Computed values

| crystal | symmetry | case | method | remark | result |
|---|---|---|---|---|---|
| a-In–Ga–Zn–O with cation ratio In:Ga:Zn = 1:3:6 | - | Zn atom (bonded to 4 O; 3.02 Å from the defect) at interstitial H (charge -1; as a hydroxyl; nearest metals Zn at 2.5 Å, Zn at 2.6 Å, In at 2.7 Å, Ga at 3.0 Å and Zn at 3.0 Å) | r2SCAN meta-GGA | such values missed their lab check; a learned potential made the glass; it may ionize in a larger cell; metals trap two of the electrons, and in HSE06 such forms are almost never as stable as charge +1; includes a lasting rearrangement of the glass; the sign means little, as η is near 1 | quadrupole coupling C_Q of ⁶⁷Zn 19.7 MHz; field-gradient asymmetry η 0.93 |
| α-cristobalite SiO2(101) with 4.9 single silanols per nm² | - | reaction Y-O-H* + Hf(NMe2)4 → Y-O-Hf(NMe2)3* + HNMe2 (next cycle's ligand exchange; following O-H* + YCp3 → O-Y(C5H5)2* + CpH and then O-Y(C5H5)2* + H2O → O-Y(C5H5)(OH)* + CpH and then O-Y(C5H5)(OH)* + H2O → O-Y(OH)2* + CpH; the grafted Y is bonded to three O and one OH of the surface), 1.63 nm² cell | ωB97M-V//r2SCAN+rVV10 | not checked against measurements; a surface group had already gained or lost an atom, unlike in the equation; other bonds change too; the reference surface relaxed to a lower form; the starting fragment isn't quite the equation's | reaction energy (from the separated reactants to the separated products) -3.02 eV |
| nickel-doped HfO2 in the polar Pca2_1 phase, Ni on 6.25% of cation sites with compensating V_O on 3.12% of O sites | - | fully relaxed (zero stress), one Hf30Ni2O62 SQS realization, single ferroelectric domain, Voigt axes 1 ∥ long lattice vector and 3 ∥ P counted from fluorite | DFT-LDA | not checked against measurements; the gap is narrow, which makes responses unsure | elastic constant C44 80 GPa; elastic constant C55 85 GPa; elastic constant C66 113 GPa |
| amorphous Al2O3 | - | reaction Al-O + CH3OH → Al-OCH3 + H-O of one molecule with one Al-O bond, at one 1.81 Å bond picked as typical, with the attacked Al bonded to 4 O, and the leaving O to 4 Al at angles of 105°, 106° and 109° to the bond | r2SCAN+rVV10 | not checked against measurements; a learned potential made the glass; other bonds change too; the search is unsure in glasses with a metal; includes a lasting rearrangement of the glass | energy of the molecule beside the bond before it reacts (relative to the free gas and the empty glass) 3.59 eV |
| the reaction Al(CH3CH(CH2)CH3)2(N(CH3)2)* → Al(CH3CH(CH2)CH3)2* + N(CH3)2* on Al-terminated γ-TiAl(110) | - | - | RPBE//rev-vdW-DF2 | this method puts whole depositions too far uphill | reaction energy (each species adsorbed separately) -0.02 eV |
| gaseous Ru(CH3)F4 | - | - | ωB97M-V//ωB97X-D3(BJ) | - | ground-state spin multiplicity 4 |
| loss of one H atom from adsorbed CH2C(CH)O to the Pt(111) surface, leaving CH2C(C)O* and H* | - | - | rev-vdW-DF2 | this method missed its lab check | activation barrier from the adsorbed reactant 0.49 eV |
| a-InZnO (In:Zn = 1:5) | - | O atom (bonded to 1 In and 3 Zn; 3.87 Å from the defect) at interstitial H (charge +1; as a hydroxyl; nearest metals Zn at 2.4 Å, Zn at 2.5 Å, Zn at 2.5 Å, Zn at 2.6 Å and Zn at 2.7 Å) | LAK on r2SCAN geometries | such values missed their lab check; a learned potential made the glass; includes a lasting rearrangement of the glass | quadrupole coupling C_Q of ¹⁷O -1.47 MHz |
| gas-phase ion-pair formation e⁻ + InMe(NHMe) → InMe⁻ + NHMe⁺ (rearranged) + e⁻ | - | - | PBE0-D3(BJ)//ωB97X-D3(BJ) | not checked against measurements | thermochemical threshold energy at 0 K 7.16 eV |
| an O vacancy near the interface of amorphous SiO2 on amorphous InGaZnO4 | - | 1.5 Å into the amorphous SiO2 from interface 2, at a site bonded to 2 Si | r2SCAN meta-GGA | one site in one model; includes a wider rearrangement of the stack; the carrier is trapped on other atoms nearby; a lower state of another sort isn't counted; not converged with the cell's size; the same calculation in HSE06 missed its lab check | effective correlation energy U (charge +1) -1.85 eV |
| clean Ru(0001) | - | C atom (in C2H5; bonded to 3 H and C; one of 2 alike) of reacted GaEt3 (split into C2H5Ga (on Ru) and 2 × C2H5 (on Ru)), coverage 0.99 × 10¹⁴ cm⁻² | RPBE ΔSCF on r2SCAN+rVV10 geometries | its lab check passed, but had no case like this; other products may be lower | core-level C 1s binding energy (from the Fermi level, calibrated to one measured line) 284.69 eV |
| the W2N (fcc metal with ordered N in half of its octahedral holes)(001) / bcc Mo(110) junction | - | listed from the bottom up, matched at 3:8 surface cells, strained by up to 2%, each crystal's close-packed rows turned from the last one's by 8° | PBEsol + Landauer transport | the same calculation in r2SCAN missed its lab check on sharp joins of pure metals; an idealized interface; may not be converged; a lower structure may exist | specific resistance 2.95 fΩ m²; mean electron reflection probability (incident from the lower W2N) 67.2 %; mean electron reflection probability (incident from the upper Mo) 79.5 %; Landauer conductance per area 0.2485 ×10¹⁵ S/m² |
| the reaction MoO2Br2* → MoO2Br* + Br* on Mo(110) precovered with 7.1 NH per nm² | - | 1.12 nm² cell | harmonic transition-state theory on RPBE//rev-vdW-DF2 | the layer has a lower arrangement that the search missed; the layer rearranges into a higher form than its reference, and a lower one may exist; the search may have missed a lower arrangement of the layer; may be too fast, as any rise to the separated fragments isn't counted | log10 of the reaction probability per collision from the gas (300 °C, if the layer doesn't block it) 0.0 |
| bond scission in CH2NH2* to give CH2* and NH2* on the N-terminated ε-TaN(10-11) slab | - | - | rev-vdW-DF2 | not checked against measurements | reaction energy (each species adsorbed separately) -1.32 eV |
| addition reaction RuO4 + SiH4 → RuH(O)3(SiH3O) in the gas phase | - | - | ωB97X-D3(BJ) | a species has a lower, rearranged form | reaction entropy at 298 K and 1 bar -109.8 J/(mol K); zero-point contribution to the reaction enthalpy 7.5 kJ/mol |
| clean Cu(111) | - | surface Cu atom (bonded to 9 Cu, and to I of the adsorbate; level with the adsorbate-free surface's top heavy atom; one of 2 alike) beside intact adsorbed EtI, coverage 1.14 × 10¹⁴ cm⁻² | r2SCAN on r2SCAN+rVV10 geometries | - | Bader charge of Cu (ground state) 0.03 e; Bader charge of Cu (with the core hole, counting its charge) 0.53 e; range of the initial-state Cu 2p3/2 shifts over the like atoms (highest less lowest) 0.06 eV |
| Nb2C | P-3m1, No. 164 | - | r2SCAN + Boltzmann transport with electron-phonon scattering | this method missed its lab check; the lattice has imaginary phonons at 295 K in one or more functionals | phonon-limited resistivity at 295 K (along a) 24.0 μΩ cm; phonon-limited resistivity at 295 K (along c) 19.9 μΩ cm; phonon-limited resistivity at 295 K (from the conductivity's mean over directions) 22.4 μΩ cm; electron mean free path at 295 K, as ρλ over the phonon-limited resistivity 11.2 nm |
| a-MoO3 surface (4.1 OH nm⁻²) representing the native oxide of molybdenum | - | reaction O-H* + hexyne → O-(hexyne·H)* (hexyne = 3-hexyne), 1.46 nm² supercell | rev-vdW-DF2//r2SCAN+rVV10 | r2SCAN+rVV10 missed its lab check on barriers; one patch of a glass that a learned potential made | activation barrier (from the adsorbed state) 0.72 eV; transition-state energy (relative to the separated reactants) 0.22 eV |
| diamond-cubic Ge | Fd-3m, No. 227 | Na_i diffusion, path: the lowest for long-range travel, charge +1 | r2SCAN meta-GGA | - | migration barrier 0.97 eV |
| monoclinic HfO2 | P21/c | Si on Hf's site next to Sn on Hf's site, charge -2, atom: Sn with 7 O at 2.12 to 2.56 Å, part of the defect | r2SCAN ΔSCF | such values missed their lab check, which had only other elements | core-level Sn 3d binding-energy shift (relative to Sn on Hf's site at charge 0) -1.80 eV; initial-state part of the Sn 3d shift (relative to Sn on Hf's site at charge 0) -1.71 eV; final-state (screening) part of the Sn 3d shift (relative to Sn on Hf's site at charge 0) -0.09 eV |
| hydroxylated m-ZrO2(-111) with 4.5 bridging OH/nm² | - | reaction SiMe3(NMe2) → SiMe3* + NMe2* (SiMe3(NMe2) = (dimethylamino)trimethylsilane), in-plane cell area 1.33 nm², pressure of the gas 10 Pa | transition-state theory on ωB97M-V//r2SCAN+rVV10 | r2SCAN+rVV10 missed its lab check on sticking probabilities; includes a rearrangement of the surface; the product can fall back, so it assumes a further step that takes 1 s; the saddle may be that of another motion; with estimated vibrations | log10 of the net rate per site in s⁻¹, ignoring competing reactions (150 °C) -6.4; log10 of the net rate per site in s⁻¹, ignoring competing reactions (250 °C) -8.1; log10 of the net rate per site in s⁻¹, ignoring competing reactions (350 °C) -9.4; log10 of the net rate per site in s⁻¹, ignoring competing reactions (450 °C) -10.3 |
| a-In–Ga–Zn–O with cation ratio In:Ga:Zn = 1:3:2 | - | Ga atom (bonded to 4 O; 1.99 Å from the defect) at an O vacancy holding one H (charge +1; as H on metal; the missing O was bonded to 3 Ga; nearest metals Ga at 1.7 Å, Ga at 1.9 Å, Ga at 2.0 Å, Zn at 3.5 Å and Zn at 3.5 Å) | HSE06 on r2SCAN geometries | such values missed their lab check; a learned potential made the glass | quadrupole coupling C_Q of ⁷¹Ga 28.9 MHz |
| arsenopyrite-type RhP2 | P21/c | - | optB88-vdW//rev-vdW-DF2 | not checked against measurements | energy of formation (from solid Rh and black phosphorus) -0.65 eV/atom |
| alpha-TeO2 | P41212 | Cr on Te's site, in the growth that favours it most, with chemical potentials relative to the elements of -4.75 eV for Cr and -0.97 eV for Te | r2SCAN with HSE06 band edges | not checked against measurements | formation energy with Fermi level at valence band top (charge +2) -0.40 eV; formation energy with Fermi level at valence band top (charge +1) 0.71 eV; formation energy with Fermi level at valence band top (charge 0) 2.15 eV; formation energy with Fermi level at valence band top (charge -1) 3.90 eV; formation energy with Fermi level at valence band top (charge -2) 7.16 eV; formation energy with Fermi level in mid gap 1.82 eV |
| HCl/porous graphene (one molecule, free-standing sheet, fused two-ring C10 unit removed, 8 rim atoms with one H each) | - | at the penetration transition state | r2SCAN+rVV10 | - | distance of its centre of mass from the sheet's mid-plane 0.31 Å; lateral distance of its centre of mass from the defect's centre 0.11 Å; acute angle between the line from the molecule's Cl to its H and the sheet's normal 62 degrees; Bader charge of the molecule 0.01 e; shortest distance from the molecule's Cl to the sheet's H 2.56 Å; shortest distance from the molecule's H to the sheet's H 2.12 Å |
| glassy ZrF4 | - | reaction Zr* + 4 F* + Al(CH3)3(g) → Zr vacancy + ZrF3(CH3)(g) + AlF(CH3)2(g) at a top Zr atom (originally bonded to 6 F), 1.39 nm² surface cell | r2SCAN+rVV10 | this method missed its lab check on which materials etch; one site of one small amorphous model | overall reaction energy per atom removed 3.19 eV |
| gas-phase dissociative ionization e⁻ + Mo(NtBu) → Mo + NtBu⁺ (rearranged) + 2 e⁻ | - | - | r2SCAN-D4//ωB97X-D3(BJ) | not checked against measurements; a ground state's spin is unsure | thermochemical threshold energy at 0 K 8.77 eV |
| gas-phase dissociative ionization e⁻ + AlMe(hfac) → Al(hfac) + CH3⁺ + 2 e⁻ | - | hfac: hexafluoroacetylacetonato | r2SCAN-D4//ωB97X-D3(BJ) | not checked against measurements | thermochemical threshold energy at 0 K 13.26 eV |
| an O vacancy with added F near the interface of amorphous Al2O3 on amorphous InGaZnO4 | - | 2.5 Å into the amorphous InGaZnO4 from interface 2 | HSE06 hybrid DFT | one site in one model; includes a wider rearrangement of the stack; not checked against measurements | binding energy (positive if bound) relative to interstitial F 6.3 Å into the amorphous InGaZnO4 (Fermi level at the CBM of amorphous InGaZnO4) 0.99 eV |
| gaseous RuBr(CO)3 | - | name: bromotricarbonylruthenium | binary-encounter-Bethe (BEB) theory on Hartree-Fock orbitals with an ωB97M-V threshold | not checked against measurements; Hartree-Fock's electronic state may differ from DFT's | total electron-impact ionization cross section at 70 eV 16.2 Å²; total electron-impact ionization cross section at 100 eV 16.1 Å²; total electron-impact ionization cross section at 200 eV 13.3 Å²; total electron-impact ionization cross section at 500 eV 8.12 Å²; total electron-impact ionization cross section at 1000 eV 5.01 Å² |
| a-In–Ga–Zn–O with cation ratio In:Ga:Zn = 2:1:1 | - | O atom (neighbours Zn at 1.90 Å (which has 4 O), In at 2.09 Å (6 O), In at 2.15 Å (7 O)), no defects, quench #2, broadening = 1 eV, energy calibrated to expt. ZnO peak | LAK with a full core hole on r2SCAN geometries | not checked against measurements; a learned potential made the glass | peak cross-section of the O K-edge absorption (1st of 5 peaks) 0.82 Mb; peak cross-section of the O K-edge absorption (2nd of 5 peaks) 0.82 Mb; peak cross-section of the O K-edge absorption (3rd of 5 peaks) 0.81 Mb; peak cross-section of the O K-edge absorption (4th of 5 peaks) 0.36 Mb; peak cross-section of the O K-edge absorption (5th of 5 peaks) 0.34 Mb |
| zinc blende GaN with Be on 18.8% of the cation sites and compensating vacancies on 6.25% of the N sites | - | stress-free, one quasi-random Ga39Be9N45 cell | DFT-LDA | not checked against measurements | energy relative to the wurtzite phase 41.6 meV per formula unit |